When Pb2SnTiO6 [P4/mmm] (at 9 GPa) is calculated with DFT-HSE06, the theoretical band gap is 3.02 eV.
When cubic SrTiO₃ [Pm3̄m] (ε_[111] = -1.6%, uniaxial) is calculated with GW (G₀W₀@PBE), the theoretical band gap is 3.31 eV. In the lab, unstrained SrTiO3 (Pm-3m) shows a band gap of 3.2 eV (bulk).
When ordered LiTa₀.₅Nb₀.₅O₃ [P4/m] is calculated with DFT-PBE, the theoretical band gap is 2.09 eV.
When CuInSe₂ [Pmn2₁] ((010)-plane biaxial strain: -1%) is calculated with DFT-PBE, the theoretical band gap is 0.00 eV. Experimentally, unstrained CuInSe2 (I-42d) has a band gap of 1.04 eV (298 K).
We ran LAK on cubic perovskite KNbO₃ ((001)-plane biaxial strain: +2%) and found that its theoretical band gap is 1.88 eV.
When Cu₂PbGeS₄ [I4̄] ((001)-plane biaxial strain: -1.2%) is calculated with DFT-PBEsol, the theoretical band gap is 0.47 eV. In the lab, unstrained Cu2PbGeS4 (phase not stated) shows a band gap of 1.55 eV (trigonal).
We ran GW (G₀W₀@PBE) on rock salt BaTe (ε_[001] = +2.4%, uniaxial) and found that its theoretical band gap is 2.51 eV.
When LuYAl2O6 [R32] (at 1.5 GPa) is calculated with HSE06@PBE, the theoretical band gap is 7.22 eV.
We ran PBE0@PBE on Li₂AgAlN₂ [Pmn2₁] (under 12 GPa pressure) and found that its theoretical band gap is 1.88 eV.
We ran DFT-r2SCAN on ordered Hf₀.₅Ti₀.₅VO₄ [Cmm2] ((010)-plane biaxial strain: -2%) (remark: doubtful: the gap is so narrow that the bands may be crossed or inverted) and found that its theoretical band gap is 0.10 eV.
When GaN (ε_[0001] = -2%, uniaxial) is calculated with HSE06@PBE, the theoretical band gap is 3.26 eV. Measurements on unstrained GaN (wurtzite, P63mc) find a band gap of 3.42 eV (300 K).
When BaSb₂O₆ [P3̄1m] ((112̄0)-plane biaxial strain: -1.2%) is calculated with HSE06@PBE, the theoretical band gap is 4.74 eV.
We ran DFT-PBEsol on Li₆Cl₅I [Cmmm] and found that its theoretical band gap is 5.41 eV.
We ran DFT-PBEsol on wurtzite ZnSe [P6₃mc] and found that its theoretical band gap is 1.06 eV. In experiments on it, the band gap is 2.8 eV (wurtzite, 300 K, direct).
When InGa₂N₃ [Cm] (Cm atomic arrangement with 44% mixed pairs) is calculated with DFT (LDA), the theoretical band gap is 0.59 eV.
We ran HSE06@PBE on Si3CO8 [C2/m] and found that its theoretical band gap is 5.27 eV.